With r2SCAN, against HSE06's band edges, we obtain for interstitial As (As_i) in monoclinic Y2MoO6 a donor level below the CBM of 0.94 eV and an ionization energy of the deepest defect level, measured from the nearer band edge of 1.49 eV.